First-principles data

formula & symmetry & case & functional & remark & ballistic conductance at -0.2 eV relative to the Fermi level [G₀] & ballistic conductance at -0.1 eV relative to the Fermi level [G₀] & ballistic conductance at +0.1 eV relative to the Fermi level [G₀] & ballistic conductance at +0.2 eV relative to the Fermi level [G₀] \\
\hline
Mo3Al & Pm-3n & free-standing 0.42 nm diameter [111] nanowire, 8 atoms per repeat, as Al2Mo6, 300 K, current along the wire & DFT (r2SCAN) & not checked against measurements; partly reconstructed from the ideal cut; magnetic here, unlike the bulk, perhaps spuriously; functionals differ widely on its moments; its moments gain little, and may vanish with more k-points & 0.814 & 0.501 & 0.495 & 0.980 \\